Simulation summary

| compound | space group | case | experiment | theory | remark | result |
|---|---|---|---|---|---|---|
| Ga2AlBN4 | R3m, No. 160 | - | - | r2SCAN0+SOC | - | calculated lowest direct band-gap energy E_dir 5.391 eV |
| K2AgOBr | P4/mmm, No. 123 | - | - | DD-RSH-CAM | - | calculated lowest direct band-gap energy E_dir 5.517 eV |
| Rb2SeBr6 | Fm-3m | on the lattice of Rb2SeCl6 | - | HSE06 hybrid DFT | - | calculated lowest direct band-gap energy E_dir 2.675 eV |
| GaAl3N3P | Amm2 | -0.5% uniaxial strain along [010] | - | HSE06 hybrid DFT | - | calculated lowest direct band-gap energy E_dir 0.404 eV |
| Cd2MgS3 (cadmium magnesium sulfide) | P63mc, No. 186 | - | - | WC | - | calculated lowest direct band-gap energy E_dir 1.489 eV |
| ScAlN2 (scandium aluminum nitride) | C2/m, No. 12 | - | - | DFT (PBEsol) | - | calculated lowest direct band-gap energy E_dir 1.627 eV |
| CoSbS4 | C2/m | on the lattice of CoAsS4 | - | rVV10 | - | calculated lowest direct band-gap energy E_dir 0.861 eV |
| TiRuTe | F-43m | - | - | GW (G0W0@PBEsol) | - | calculated lowest direct band-gap energy E_dir 1.205 eV |
| Rb2Na2SeTe | P4mm, No. 99 | - | - | LAK | - | calculated lowest direct band-gap energy E_dir 2.568 eV |
| InGa3Sb4 (indium gallium antimonide) | Pmm2, No. 25 | - | Ga0.75In0.25Sb (alloy, F-43m): band gap = 0.5 eV (polycrystal, 300 K, electrical and optical) | HSE06 hybrid DFT | - | calculated lowest direct band-gap energy E_dir 0.514 eV; hole effective mass (harmonic mean over directions) 0.077 m_e |
| L21 NbRu2Ga | - | - | - | HISS | doubtful | calculated lowest direct band-gap energy E_dir 1.306 eV |
| Cu2HgSnS2Se2 | C2, No. 5 | - | - | HISS | - | calculated lowest direct band-gap energy E_dir 1.118 eV; hole effective mass (harmonic mean over directions) 0.284 m_e |